Simulation summary

Y3La5Sb8 (space group R-3m) (+2.25% biaxial strain in the (0001) plane) was studied in DFT-r2SCAN, where its theoretical bandgap equals 0.0 eV.
Within DFT-HSE06, RuUB4 (space group Cmmm) (+2% uniaxial strain along [001]) is found to have a theoretical bandgap of 0.0 eV.
TaScCa2O6 (space group Fm-3m) (on the lattice of Ca2ScBiO6) was studied in GW (G0W0 from r²SCAN), where its theoretical bandgap equals 5.1 eV.
Within DFT-HSE06, AlNi2Sc3 (space group P4/mmm) is found to have a theoretical bandgap of 0.0 eV.